Within r²SCAN, an O atom (neighbours Ga at 1.84 Å (which has 4 O), In at 2.05 Å (4 O), In at 2.20 Å (6 O)) in amorphous InGaZnO4 quenched at 270 K/ps (quenched sample no. 2, free of defects) (remark: not checked against measurements; a learned potential made the glass) is found to have an initial-state O 1s core-level shift (CLS) from the mean O binding energy in the defect-free film of 0.26 eV.